Relaxed structures from a DFT study of interstitial O near the interface of amorphous Al2O3 on bixbyite In2O3(001)

They can include metastable forms and reference structures, such as a clean host or a free molecule. Learned potentials proposed many of the starting structures, and made any amorphous part.

A periodic cell (Al44In48O139, charge +1, net moment 1 μB), relaxed in r2SCAN:
231
Lattice="10.1571 0 0 0 10.1571 0 0 0 26.5713" pbc="T T T"
O 6.693 4.08 0.048
O 2.202 4.494 0.117
O 3.928 9.349 0.293
In 0.305 5.114 0.724
In 7.972 2.61 1.039
In 2.693 7.755 0.986
In 0.226 9.763 1.052
In 2.749 2.729 1.206
In 5.343 5.382 1.202
In 7.665 7.649 1.211
In 5.28 0.481 1.293
O 9.333 1.188 2.035
O 1.337 6.441 2.053
O 6.364 9.05 2.119
O 4.26 3.958 2.189
O 4.047 6.747 2.313
O 1.737 9.15 2.403
O 3.692 1.278 2.547
O 9.23 5.098 2.456
O 6.746 6.279 2.545
O 9.119 8.604 2.458
O 6.538 1.694 2.567
O 1.411 3.575 2.596
O 8.477 3.83 2.668
In 7.861 0.1 3.33
In 2.678 5.191 3.29
In 0.515 7.697 3.642
In 10.054 2.652 3.702
In 5.522 7.734 3.673
In 4.97 2.653 3.76
In 2.681 0.133 4.007
In 7.784 5.301 4.171
O 4.018 8.71 4.748
O 8.789 1.265 4.848
O 1.393 1.692 4.84
O 1.746 6.329 4.845
O 6.802 9.191 4.844
O 6.453 3.682 4.851
O 3.68 4.121 4.88
O 9.127 6.871 4.866
O 1.264 9.094 5.196
O 4.128 1.33 5.27
O 9.241 4.049 5.255
O 6.318 6.467 5.283
In 0.185 0.486 6.237
In 2.72 2.705 6.236
In 7.808 2.704 6.231
In 0.176 5.594 6.242
In 2.687 7.769 6.213
In 5.249 9.97 6.217
In 5.227 4.893 6.256
In 7.774 7.815 6.251
O 6.366 1.373 7.175
O 1.298 4.053 7.206
O 4.107 6.44 7.198
O 9.208 9.139 7.201
O 3.655 9.21 7.535
O 1.741 1.287 7.58
O 9.145 1.742 7.632
O 6.824 4.135 7.563
O 8.748 6.372 7.572
O 1.354 6.826 7.643
O 6.425 8.774 7.638
O 4.045 3.667 7.674
In 7.777 0.19 8.418
In 2.7 5.253 8.446
In 0.518 2.717 8.768
In 5.598 2.717 8.782
In 4.874 7.806 8.757
In 9.969 7.793 8.779
In 2.698 0.179 9.108
In 7.783 5.263 9.105
O 6.43 6.847 9.839
O 6.813 1.304 9.944
O 4.031 1.756 9.93
O 9.136 3.682 9.873
O 1.346 8.776 9.888
O 8.739 9.231 9.947
O 1.728 4.145 9.991
O 3.648 6.4 9.969
O 6.381 4.085 10.314
O 9.208 6.453 10.345
O 4.104 9.171 10.315
O 1.268 1.381 10.355
In 5.207 0.556 11.325
In 2.689 2.702 11.35
In 7.807 2.738 11.285
In 0.157 4.901 11.312
In 5.267 5.634 11.289
In 2.694 7.844 11.303
In 7.739 7.814 11.287
In 0.132 10.018 11.309
O 4.145 4.066 12.176
O 6.292 9.159 12.23
O 1.249 6.456 12.341
O 9.199 1.4 12.381
O 6.435 1.841 12.624
O 6.816 6.392 12.616
O 8.775 4.147 12.656
O 4.039 6.909 12.688
O 9.105 8.791 12.654
O 1.691 9.216 12.662
O 1.383 3.677 12.773
O 3.629 1.341 12.851
In 7.687 0.164 13.422
In 2.748 5.305 13.39
In 4.94 2.791 13.831
In 0.413 7.761 13.804
In 10.001 2.766 13.931
In 5.515 7.79 13.929
In 7.894 5.347 14.164
In 2.552 0.109 14.274
O 3.92 4.367 14.834
O 8.94 7.011 14.902
O 6.976 9.007 14.876
O 4.151 9.103 15.007
O 1.074 1.458 15.104
O 6.732 3.618 15.054
O 8.687 1.159 15.197
O 5.802 1.31 15.181
O 2.11 6.325 15.241
O 6.137 6.215 15.269
O 9.364 4.192 15.377
O 1.11 8.947 15.442
Al 7.264 2.051 15.771
Al 7.985 8.105 15.931
Al 4.766 0.226 16.061
Al 10.131 0.211 16.097
Al 5.984 4.763 16.206
O 3.347 1.241 16.318
Al 3.092 5.006 16.29
O 1.648 3.938 16.45
Al 1.711 7.386 16.647
Al 1.901 2.143 16.756
Al 0.088 4.82 16.753
O 9.12 9.088 16.915
O 4.633 4.122 17.155
O 0.181 6.546 17.252
O 7.033 7.662 17.349
O 7.443 4.904 17.355
O 0.597 1.129 17.543
O 7.328 2.119 17.54
O 5.63 10.006 17.519
O 3.034 6.278 17.587
O 1.431 8.589 17.99
Al 9.835 8.127 18.323
Al 8.006 3.536 18.397
O 9.78 3.997 18.37
Al 7.437 6.327 18.369
O 2.406 2.821 18.528
Al 5.856 8.456 18.464
Al 4.131 3.233 18.576
Al 6.533 0.886 18.686
O 4.179 8.236 18.959
O 5.925 6.51 19.23
Al 0.719 0.717 19.27
Al 3.793 6.426 19.279
Al 2.564 8.764 19.297
O 5.006 1.851 19.375
O 8.751 6.95 19.422
Al 1.071 3.591 19.461
O 6.82 9.444 19.56
O 9.726 9.517 19.617
O 6.904 3.954 19.699
O 4.181 4.588 19.698
O 2.416 0.291 19.77
O 7.705 1.472 20.019
O 2.179 7.258 20.12
O 0.259 2.18 20.207
O 1.788 4.713 20.635
Al 5.873 5.289 20.591
Al 8.217 9.871 20.633
Al 3.912 1.009 20.746
Al 6.471 2.574 20.878
O 4.357 6.341 21.196
Al 8.469 6.803 21.222
Al 1.51 6.306 21.433
O 3.071 2.421 21.517
Al 3.592 4.218 21.462
Al 9.27 2.289 21.612
O 5.535 1.2 21.699
O 7.187 5.746 21.735
O 5.408 3.924 21.766
O 7.867 8.404 21.761
O 3.705 9.477 21.754
O 9.12 0.554 22.033
O 9.957 6.142 21.958
O 7.754 3.011 22.056
Al 3.945 7.724 22.174
O 0.178 3.369 22.6
O 2.309 7.286 22.743
O 1.462 0.907 22.947
Al 1.874 2.778 22.892
Al 6.831 4.213 23.059
O 2.798 4.452 23.05
Al 2.913 10.119 23.185
Al 6.948 8.324 23.295
Al 10.124 0.05 23.388
Al 5.707 1.159 23.432
Al 9.88 4.95 23.373
O 5.208 7.819 23.47
O 0.062 8.536 23.924
O 6.896 10.021 23.957
O 4.102 0.866 24.114
O 6.176 2.697 24.111
O 8.316 4.693 24.112
O 5.919 5.339 24.214
O 7.854 7.334 24.403
O 0.851 5.757 24.523
Al 1.722 7.593 24.491
O 2.526 9.23 24.61
O 1.74 2.965 24.668
O 9.482 1.024 24.799
Al 2.504 4.741 24.898
Al 4.91 6.65 24.859
O 3.184 6.651 25.235
Al 7.42 5.71 25.318
Al 9.37 7.778 25.348
Al 7.899 0.345 25.356
O 4.306 4.375 25.523
Al 0.512 2.155 25.598
Al 3.247 0.372 25.73
Al 5.512 3.006 25.703
O 6.036 6.762 26.294
O 0.877 7.957 26.262
O 8.569 9.144 26.305
O 6.856 1.295 26.373
O 1.62 1.042 26.535
O 4.271 1.872 26.465
O 8.796 6.341 26.452
O 9.71 3.237 26.564

A periodic cell (Al44In48O139, charge +1, net moment 1 μB), relaxed in r2SCAN:
231
Lattice="10.1571 0 0 0 10.1571 0 0 0 26.5713" pbc="T T T"
O 6.646 4.054 0.079
O 2.122 4.492 0.122
O 3.93 9.357 0.283
In 0.211 4.969 0.898
In 2.691 7.757 0.922
In 7.929 2.639 1.116
In 0.226 9.779 1.063
In 2.741 2.742 1.203
In 5.304 5.381 1.163
In 5.29 0.459 1.29
In 7.747 7.595 1.26
O 9.323 1.202 2.06
O 1.387 6.399 2.078
O 6.384 9.018 2.12
O 4.239 3.963 2.204
O 4.009 6.746 2.286
O 9.327 6.09 2.441
O 1.736 9.107 2.396
O 3.675 1.279 2.54
O 6.707 6.245 2.528
O 9.128 8.68 2.51
O 6.515 1.678 2.593
O 1.361 3.641 2.569
O 8.668 3.953 2.568
In 2.711 5.176 3.336
In 7.843 0.104 3.355
In 10.024 2.664 3.697
In 0.486 7.689 3.679
In 5.53 7.726 3.674
In 4.962 2.64 3.77
In 2.672 0.118 3.996
In 7.848 5.261 4.092
O 4.013 8.692 4.742
O 1.383 1.702 4.818
O 6.47 3.671 4.828
O 8.777 1.268 4.863
O 3.689 4.104 4.898
O 1.742 6.321 4.855
O 6.789 9.183 4.86
O 9.127 6.874 4.952
O 6.345 6.437 5.247
O 1.265 9.097 5.202
O 4.113 1.313 5.269
O 9.248 4.045 5.268
In 0.174 0.486 6.236
In 2.712 2.69 6.243
In 7.802 2.705 6.237
In 5.252 4.891 6.249
In 2.686 7.761 6.219
In 5.241 9.963 6.222
In 0.164 5.59 6.277
In 7.753 7.793 6.275
O 6.357 1.367 7.178
O 1.298 4.045 7.214
O 4.117 6.433 7.194
O 9.2 9.138 7.211
O 3.648 9.203 7.538
O 1.732 1.278 7.579
O 9.139 1.743 7.639
O 6.823 4.13 7.569
O 8.741 6.366 7.614
O 6.415 8.767 7.649
O 4.048 3.662 7.668
O 1.356 6.822 7.657
In 7.774 0.186 8.422
In 2.706 5.242 8.447
In 0.512 2.713 8.775
In 5.591 2.711 8.785
In 4.867 7.799 8.766
In 9.962 7.791 8.792
In 2.689 0.173 9.112
In 7.775 5.256 9.127
O 6.806 1.3 9.948
O 4.023 1.75 9.932
O 9.13 3.676 9.884
O 6.422 6.842 9.852
O 1.339 8.773 9.895
O 1.724 4.141 9.995
O 3.642 6.395 9.972
O 8.73 9.229 9.957
O 6.371 4.078 10.321
O 4.095 9.167 10.319
O 1.261 1.376 10.357
O 9.202 6.452 10.367
In 5.199 0.552 11.329
In 7.8 2.732 11.292
In 0.152 4.897 11.321
In 5.26 5.63 11.298
In 2.686 7.839 11.308
In 7.732 7.811 11.298
In 0.124 10.016 11.317
In 2.682 2.698 11.354
O 4.137 4.062 12.182
O 6.283 9.156 12.236
O 1.244 6.452 12.348
O 9.192 1.397 12.386
O 6.426 1.837 12.629
O 6.807 6.388 12.624
O 8.767 4.143 12.664
O 4.031 6.905 12.693
O 9.098 8.79 12.664
O 1.683 9.213 12.666
O 1.375 3.673 12.779
O 3.621 1.338 12.854
In 7.678 0.161 13.428
In 2.74 5.301 13.397
In 4.931 2.787 13.836
In 0.405 7.757 13.81
In 9.992 2.763 13.938
In 5.505 7.787 13.935
In 7.885 5.343 14.172
In 2.542 0.107 14.278
O 3.91 4.363 14.841
O 8.931 7.007 14.907
O 6.966 9.004 14.88
O 4.141 9.101 15.012
O 1.065 1.455 15.109
O 6.722 3.615 15.059
O 8.677 1.157 15.202
O 5.794 1.308 15.184
O 2.101 6.323 15.245
O 6.125 6.211 15.275
O 9.354 4.188 15.384
O 1.101 8.945 15.447
Al 7.256 2.049 15.776
Al 7.976 8.103 15.935
Al 4.756 0.226 16.065
Al 10.122 0.209 16.102
Al 5.973 4.759 16.212
O 3.337 1.24 16.323
Al 3.083 5.003 16.297
O 1.638 3.936 16.456
Al 1.702 7.383 16.652
Al 1.891 2.142 16.762
Al 0.078 4.817 16.76
O 9.11 9.086 16.919
O 4.622 4.118 17.162
O 0.172 6.544 17.257
O 7.021 7.661 17.35
O 7.434 4.901 17.359
O 0.587 1.128 17.548
O 7.319 2.118 17.544
O 5.62 10.007 17.521
O 3.026 6.277 17.591
O 1.42 8.587 17.993
Al 9.824 8.126 18.327
Al 7.997 3.534 18.403
O 9.771 3.996 18.378
Al 7.424 6.326 18.37
O 2.395 2.82 18.535
Al 5.845 8.457 18.464
Al 4.12 3.231 18.583
Al 6.524 0.885 18.689
O 4.17 8.237 18.962
O 5.91 6.504 19.227
Al 0.709 0.717 19.276
Al 3.788 6.425 19.282
Al 2.554 8.764 19.299
O 4.997 1.849 19.383
O 8.736 6.953 19.421
Al 1.062 3.59 19.47
O 6.811 9.443 19.561
O 9.717 9.515 19.621
O 6.893 3.95 19.703
O 4.169 4.585 19.705
O 2.406 0.29 19.772
O 7.695 1.47 20.022
O 2.171 7.258 20.123
O 0.248 2.179 20.213
O 1.779 4.712 20.645
Al 5.861 5.285 20.592
Al 8.207 9.871 20.635
Al 3.903 1.007 20.752
Al 6.46 2.569 20.883
O 4.352 6.343 21.196
Al 8.453 6.807 21.221
Al 1.5 6.309 21.437
O 3.059 2.418 21.521
Al 3.581 4.214 21.472
Al 9.258 2.286 21.619
O 5.527 1.197 21.708
O 7.173 5.745 21.732
O 5.397 3.92 21.77
O 7.851 8.409 21.762
O 3.695 9.481 21.756
O 9.943 6.148 21.948
O 9.109 0.55 22.039
O 7.739 3.003 22.063
Al 3.941 7.729 22.168
O 0.165 3.371 22.602
O 2.311 7.29 22.743
O 1.448 0.904 22.95
Al 1.86 2.777 22.896
Al 6.814 4.209 23.062
O 2.792 4.443 23.063
Al 2.901 10.12 23.188
Al 6.936 8.34 23.298
Al 10.111 0.04 23.394
Al 5.701 1.16 23.443
Al 9.866 4.957 23.365
O 5.198 7.826 23.469
O 0.059 8.525 23.93
O 6.888 10.026 23.981
O 4.09 0.87 24.116
O 6.161 2.699 24.126
O 8.297 4.703 24.097
O 5.894 5.336 24.215
O 7.847 7.348 24.395
O 0.853 5.774 24.483
Al 1.708 7.593 24.482
O 2.514 9.235 24.616
O 1.717 2.958 24.671
O 9.473 1.001 24.809
Al 2.454 4.741 24.909
Al 4.897 6.66 24.858
Al 7.41 5.739 25.293
O 3.173 6.672 25.266
Al 7.895 0.327 25.392
Al 9.371 7.754 25.357
O 4.264 4.379 25.548
Al 0.49 2.145 25.597
Al 3.241 0.384 25.73
Al 5.482 3.014 25.708
O 6.026 6.761 26.282
O 0.875 7.965 26.278
O 8.58 9.12 26.331
O 6.865 1.276 26.421
O 8.79 6.299 26.411
O 1.611 1.05 26.547
O 4.26 1.871 26.471
O 9.657 3.204 26.552

A periodic cell (Al44In48O139, charge +2), relaxed in r2SCAN:
231
Lattice="10.1571 0 0 0 10.1571 0 0 0 26.5713" pbc="T T T"
O 6.681 4.09 0.037
O 2.283 4.486 0.114
O 3.943 9.366 0.282
In 0.33 5.131 0.69
In 7.976 2.616 1.02
In 2.713 7.762 0.964
In 0.229 9.76 1.049
In 2.763 2.696 1.224
In 5.349 5.388 1.225
In 7.668 7.658 1.215
In 5.305 0.49 1.278
O 9.341 1.202 2.021
O 1.349 6.43 2.022
O 6.369 9.054 2.123
O 4.261 3.955 2.193
O 4.051 6.754 2.316
O 9.222 5.111 2.42
O 1.748 9.138 2.393
O 3.71 1.268 2.546
O 9.127 8.612 2.458
O 6.552 1.707 2.563
O 1.392 3.593 2.554
O 8.496 3.856 2.642
O 6.761 6.281 2.552
In 7.864 0.106 3.329
In 2.693 5.194 3.288
In 0.521 7.701 3.637
In 10.058 2.646 3.696
In 5.532 7.742 3.682
In 4.982 2.649 3.766
In 2.695 0.124 4.005
In 7.787 5.305 4.186
O 8.8 1.269 4.841
O 1.407 1.701 4.818
O 6.464 3.686 4.848
O 1.75 6.335 4.827
O 4.024 8.71 4.752
O 6.811 9.196 4.846
O 3.685 4.12 4.875
O 9.134 6.871 4.86
O 9.251 4.049 5.237
O 1.27 9.099 5.188
O 4.134 1.329 5.268
O 6.322 6.471 5.287
In 0.193 0.487 6.234
In 2.728 2.705 6.236
In 7.817 2.706 6.233
In 0.183 5.594 6.239
In 2.693 7.771 6.213
In 5.256 9.973 6.223
In 5.231 4.896 6.259
In 7.782 7.819 6.253
O 6.374 1.375 7.174
O 1.303 4.053 7.199
O 4.11 6.442 7.196
O 9.216 9.141 7.201
O 3.66 9.211 7.534
O 1.747 1.286 7.569
O 9.153 1.743 7.626
O 6.831 4.137 7.559
O 8.754 6.371 7.568
O 1.358 6.826 7.634
O 6.432 8.774 7.64
O 4.051 3.668 7.671
In 7.784 0.191 8.418
In 2.705 5.253 8.444
In 0.523 2.718 8.765
In 5.603 2.717 8.782
In 4.88 7.806 8.758
In 9.975 7.792 8.778
In 2.703 0.179 9.105
In 7.788 5.263 9.104
O 6.435 6.846 9.845
O 6.818 1.303 9.943
O 4.037 1.755 9.928
O 9.14 3.681 9.871
O 1.351 8.775 9.884
O 8.744 9.229 9.948
O 1.733 4.144 9.987
O 3.653 6.4 9.966
O 1.273 1.38 10.348
O 6.386 4.085 10.312
O 9.21 6.453 10.345
O 4.109 9.171 10.316
In 5.212 0.555 11.323
In 2.694 2.701 11.347
In 7.812 2.737 11.282
In 0.164 4.9 11.309
In 5.267 5.63 11.285
In 2.697 7.843 11.299
In 7.744 7.812 11.287
In 0.139 10.018 11.307
O 4.148 4.064 12.18
O 6.298 9.158 12.233
O 1.254 6.455 12.339
O 9.207 1.398 12.378
O 6.441 1.839 12.624
O 6.813 6.391 12.625
O 8.781 4.144 12.654
O 4.042 6.907 12.685
O 9.11 8.786 12.655
O 1.695 9.216 12.662
O 1.389 3.677 12.774
O 3.634 1.341 12.851
In 7.697 0.165 13.417
In 2.752 5.305 13.391
In 4.943 2.788 13.828
In 0.425 7.761 13.802
In 10.008 2.762 13.928
In 5.509 7.8 13.919
In 7.901 5.338 14.161
In 2.553 0.111 14.273
O 3.944 4.387 14.839
O 8.936 7.017 14.897
O 6.982 9.001 14.874
O 4.152 9.103 15.007
O 1.075 1.454 15.107
O 6.73 3.615 15.053
O 8.688 1.155 15.197
O 5.808 1.3 15.179
O 2.104 6.324 15.241
O 6.143 6.218 15.271
O 9.364 4.193 15.373
O 1.108 8.943 15.448
Al 7.268 2.047 15.772
Al 7.986 8.105 15.942
Al 4.764 0.225 16.066
Al 10.131 0.208 16.101
Al 5.974 4.755 16.205
O 3.351 1.247 16.317
Al 3.089 5.006 16.293
O 1.647 3.934 16.444
Al 1.702 7.387 16.648
Al 1.9 2.14 16.758
Al 0.087 4.815 16.753
O 9.115 9.088 16.924
O 4.626 4.12 17.159
O 0.165 6.546 17.243
O 7.024 7.65 17.347
O 7.434 4.898 17.354
O 0.597 1.125 17.546
O 7.326 2.115 17.541
O 5.627 9.997 17.522
O 3.019 6.274 17.592
O 1.423 8.579 18
Al 9.828 8.127 18.334
Al 8.002 3.533 18.398
O 9.777 3.994 18.367
Al 7.434 6.318 18.375
O 2.401 2.82 18.529
Al 5.849 8.446 18.472
Al 4.126 3.229 18.576
Al 6.534 0.879 18.686
O 4.17 8.228 18.964
O 5.928 6.512 19.242
Al 0.714 0.714 19.274
Al 3.776 6.422 19.284
Al 2.557 8.761 19.306
O 5.008 1.852 19.38
O 8.748 6.943 19.43
Al 1.064 3.587 19.46
O 6.818 9.437 19.561
O 9.722 9.513 19.626
O 6.909 3.957 19.707
O 4.177 4.587 19.696
O 2.413 0.289 19.773
O 7.702 1.468 20.023
O 2.171 7.258 20.137
O 0.253 2.178 20.21
O 1.779 4.71 20.635
Al 5.864 5.286 20.592
Al 8.209 9.863 20.639
Al 3.908 1.006 20.746
Al 6.46 2.565 20.874
O 4.346 6.332 21.204
Al 8.46 6.798 21.232
Al 1.5 6.299 21.445
O 3.065 2.42 21.517
Al 3.584 4.218 21.455
Al 9.255 2.279 21.607
O 5.526 1.195 21.703
O 5.398 3.918 21.765
O 7.176 5.734 21.752
O 7.85 8.396 21.77
O 3.696 9.469 21.76
O 9.109 0.546 22.04
O 9.946 6.135 21.977
O 7.739 2.995 22.064
Al 3.932 7.716 22.182
O 0.16 3.36 22.608
O 2.298 7.276 22.764
O 1.452 0.908 22.942
Al 1.859 2.773 22.88
O 2.781 4.46 23.039
Al 6.821 4.201 23.052
Al 2.906 10.125 23.183
Al 6.93 8.321 23.303
Al 10.118 0.047 23.388
Al 5.702 1.162 23.436
Al 9.862 4.937 23.381
O 5.191 7.805 23.486
O 0.05 8.529 23.925
O 6.887 10.02 23.963
O 4.096 0.87 24.113
O 6.15 2.709 24.118
O 8.293 4.689 24.12
O 5.895 5.334 24.213
O 7.837 7.325 24.408
Al 1.708 7.619 24.503
O 0.838 5.725 24.553
O 2.505 9.252 24.615
O 1.746 2.965 24.662
O 9.486 1.02 24.809
Al 2.487 4.739 24.863
Al 4.88 6.646 24.886
Al 7.41 5.708 25.335
O 3.156 6.693 25.272
Al 9.354 7.777 25.349
Al 7.899 0.336 25.357
O 4.28 4.453 25.516
Al 0.521 2.151 25.592
Al 3.253 0.384 25.724
Al 5.465 3.06 25.689
O 6.028 6.756 26.3
O 0.863 7.96 26.263
O 8.563 9.137 26.307
O 6.875 1.283 26.386
O 1.63 1.054 26.544
O 4.276 1.894 26.456
O 8.791 6.34 26.455
O 9.739 3.265 26.553

A periodic cell (Al44In48O139, charge +1, net moment 1 μB), relaxed in r2SCAN:
231
Lattice="10.1571 0 0 0 10.1571 0 0 0 26.5713" pbc="T T T"
O 9.649 3.19 0.028
O 2.14 4.474 0.149
O 9.496 6.523 0.053
O 6.477 3.962 0.186
O 8.18 5.851 0.245
O 3.893 9.344 0.328
In 2.639 7.736 1.004
In 0.271 4.822 1.143
In 0.218 9.812 1.109
In 2.765 2.728 1.221
In 7.904 2.708 1.183
In 5.3 5.407 1.214
In 7.569 7.731 1.199
In 5.265 0.493 1.302
O 9.31 1.218 2.109
O 4.22 3.983 2.244
O 1.27 6.388 2.164
O 6.305 9.071 2.173
O 4.006 6.761 2.337
O 1.712 9.134 2.446
O 8.814 4.11 2.531
O 9.074 8.619 2.473
O 3.667 1.282 2.57
O 6.513 1.7 2.632
O 1.413 3.59 2.639
O 6.73 6.303 2.556
In 7.835 0.1 3.366
In 2.712 5.215 3.362
In 9.999 2.657 3.723
In 0.491 7.72 3.679
In 5.512 7.714 3.715
In 4.94 2.645 3.79
In 2.666 0.128 4.034
In 7.799 5.206 4.073
O 1.367 1.696 4.847
O 6.462 3.656 4.84
O 9.111 6.79 4.812
O 4.003 8.697 4.776
O 8.761 1.252 4.889
O 3.68 4.111 4.928
O 1.74 6.33 4.9
O 6.794 9.164 4.872
O 1.251 9.091 5.229
O 4.106 1.313 5.295
O 9.224 4.015 5.286
O 6.337 6.415 5.272
In 2.676 7.761 6.249
In 7.766 7.764 6.239
In 5.239 9.951 6.236
In 0.165 0.481 6.256
In 2.703 2.688 6.262
In 7.792 2.685 6.26
In 5.239 4.883 6.275
In 0.164 5.569 6.256
O 6.347 1.354 7.194
O 1.286 4.036 7.226
O 4.109 6.429 7.215
O 9.19 9.107 7.194
O 1.727 1.27 7.597
O 6.816 4.116 7.58
O 8.743 6.35 7.571
O 6.42 8.742 7.642
O 3.647 9.2 7.558
O 9.13 1.718 7.663
O 4.04 3.655 7.693
O 1.344 6.806 7.67
In 7.76 0.16 8.425
In 2.697 5.238 8.461
In 0.507 2.702 8.787
In 5.587 2.701 8.803
In 4.871 7.792 8.774
In 9.96 7.783 8.786
In 2.69 0.168 9.127
In 7.777 5.251 9.117
O 4.021 1.743 9.947
O 9.127 3.673 9.884
O 6.428 6.832 9.851
O 1.338 8.766 9.898
O 6.805 1.287 9.956
O 1.721 4.132 10.005
O 3.644 6.387 9.984
O 8.733 9.217 9.953
O 6.374 4.073 10.326
O 9.201 6.442 10.349
O 4.099 9.16 10.33
O 1.261 1.371 10.371
In 5.2 0.545 11.34
In 7.8 2.726 11.295
In 0.151 4.893 11.321
In 5.263 5.624 11.303
In 2.687 7.834 11.313
In 7.735 7.803 11.298
In 0.126 10.007 11.319
In 2.682 2.693 11.365
O 4.139 4.057 12.188
O 6.289 9.149 12.239
O 1.243 6.448 12.346
O 9.195 1.392 12.387
O 6.429 1.833 12.636
O 6.812 6.384 12.625
O 8.768 4.139 12.664
O 4.034 6.902 12.7
O 9.102 8.781 12.661
O 1.688 9.209 12.671
O 1.377 3.672 12.785
O 3.625 1.335 12.864
In 7.684 0.159 13.427
In 2.741 5.299 13.398
In 4.935 2.786 13.842
In 0.412 7.754 13.814
In 9.993 2.761 13.941
In 5.509 7.788 13.939
In 7.891 5.344 14.174
In 2.548 0.104 14.285
O 3.918 4.37 14.843
O 8.934 7.011 14.909
O 6.971 9.009 14.881
O 4.148 9.1 15.022
O 1.071 1.458 15.111
O 6.727 3.617 15.06
O 8.682 1.162 15.203
O 5.796 1.311 15.194
O 2.096 6.326 15.242
O 6.132 6.214 15.275
O 9.361 4.193 15.383
O 1.104 8.948 15.447
Al 7.26 2.051 15.78
Al 7.983 8.11 15.935
Al 4.763 0.225 16.075
Al 10.128 0.215 16.104
Al 5.975 4.763 16.209
O 3.341 1.237 16.329
Al 3.087 5.008 16.296
O 1.644 3.94 16.456
Al 1.705 7.39 16.651
Al 1.898 2.145 16.764
Al 0.085 4.824 16.758
O 9.115 9.094 16.919
O 4.627 4.123 17.163
O 0.176 6.551 17.257
O 7.027 7.671 17.348
O 7.437 4.906 17.355
O 0.59 1.135 17.548
O 7.329 2.122 17.549
O 5.634 10.013 17.531
O 3.033 6.287 17.583
O 1.422 8.599 17.988
Al 9.829 8.134 18.328
Al 8.001 3.544 18.402
O 9.775 4.005 18.374
Al 7.431 6.332 18.362
O 2.403 2.825 18.533
Al 5.856 8.459 18.473
Al 4.126 3.241 18.585
Al 6.538 0.89 18.697
O 4.175 8.248 18.957
O 5.92 6.515 19.22
Al 0.711 0.722 19.276
Al 3.788 6.437 19.28
Al 2.558 8.771 19.292
O 5.008 1.86 19.386
O 8.737 6.968 19.416
Al 1.066 3.596 19.464
O 6.817 9.445 19.579
O 9.719 9.521 19.628
O 6.901 3.961 19.705
O 4.175 4.598 19.705
O 2.409 0.296 19.768
O 7.703 1.48 20.032
O 2.172 7.257 20.1
O 0.249 2.187 20.205
O 1.786 4.718 20.632
Al 5.865 5.304 20.593
Al 3.913 1.017 20.743
Al 8.213 9.875 20.653
Al 6.458 2.582 20.883
O 4.373 6.374 21.182
Al 8.459 6.817 21.212
Al 1.512 6.315 21.428
O 3.06 2.42 21.515
Al 3.58 4.21 21.465
Al 9.245 2.306 21.599
O 5.537 1.213 21.715
O 7.182 5.758 21.732
O 3.717 9.509 21.742
O 5.396 3.934 21.77
O 7.873 8.409 21.808
O 9.949 6.166 21.931
O 9.112 0.573 22.036
O 7.728 3.01 22.075
Al 3.974 7.76 22.157
O 0.149 3.398 22.574
O 2.339 7.309 22.706
Al 1.844 2.807 22.889
O 1.459 0.938 22.955
O 2.784 4.449 23.045
Al 6.801 4.214 23.064
Al 2.928 0.014 23.168
Al 10.121 0.089 23.387
Al 5.716 1.169 23.45
Al 9.859 4.982 23.356
Al 6.979 8.33 23.361
O 5.229 7.834 23.471
O 0.089 8.572 23.899
O 6.904 10.031 24.004
O 4.104 0.902 24.125
O 8.287 4.736 24.101
O 6.163 2.706 24.154
O 5.87 5.349 24.195
O 0.866 5.812 24.425
Al 1.755 7.607 24.436
O 7.91 7.362 24.531
O 2.581 9.227 24.558
O 1.659 3.003 24.66
O 9.471 1.024 24.809
Al 4.837 6.654 24.831
Al 2.406 4.763 24.907
Al 7.312 5.757 25.225
O 3.133 6.641 25.228
Al 7.895 0.378 25.411
Al 9.485 7.885 25.369
O 4.167 4.335 25.528
Al 0.481 2.164 25.617
Al 3.228 0.343 25.738
Al 5.402 2.998 25.712
O 0.982 8.147 26.247
O 5.896 6.801 26.27
O 8.578 9.153 26.343
O 1.603 1.058 26.546
O 6.875 1.267 26.479
O 4.23 1.834 26.478
